DFT results

- BaTiO3 (barium titanium oxide) [P4bm]: hybrid DFT (HSE06) calculated band gap 3.5 eV; vs observed: BaTiO3 (perovskite): band gap 3.2 eV (approximate, undoped)
- zinc-blende NaCl: r²SCAN+rVV10 total magnetic moment per atom 0.0 μB/atom